- α-quartz SiO$_2$, +1.6% (0001) biaxial strain, out-of-plane dimension fixed: PBE E$_{strain}$ 1.172 meV per atom, direction-averaged in-plane stress σ$_{ip}$ (positive for tension) 1.216 GPa